Simulation summary

PBEsol (partly with r²SCAN force constants) + T-matrix predicts that a tin dopant on a carbon site in 4H-carborundum (4H, hexagonal C site, charge state +2) (remark: not checked against measurements; the defect's scattering is probably a little low; a charged defect's resonance can depend on the cell's size; rough, as its electronic state depends on the k-points; the force constants are rough; sensitive to a small gap between the defect's levels) has a f_res,min from the phonon scattering phase shifts, sharp or broad resonance of 2.6 THz.